r²SCAN+rVV10 gives Ag2Sb2MnSe6 in C2/m, monoclinic a formation enthalpy of -0.34 eV per atom.